Computed values

Calculations on a (100) slab of VNbS₄ (vanadium niobium sulfide) (Cmmm) (film thickness 4.1 Å) with DFT (PBE) yield a density of states within about 0.2 eV of the Fermi level of 0.882 states/eV per atom.
With WC, we obtain for ZrTiSi2 (Pmn21) a density of states within about 0.2 eV of the Fermi level of 0.300 states/eV per atom.
Calculations on Cr₃Te₂Se(112̄0) surface (P6̄m2) (film thickness 5.7 Å) with DFT (PBEsol) yield a density of states within about 0.2 eV of the Fermi level of 0.418 states/eV per atom, a spin polarisation near the Fermi level of 70.75 % and a largest spin moment on one atom of 3.819 μB.
With DFT (PBE), we obtain for NiAs-type AuSn(101̄0) surface (film thickness 15.0 Å) a density of states within about 0.2 eV of the Fermi level of 0.425 states/eV per atom.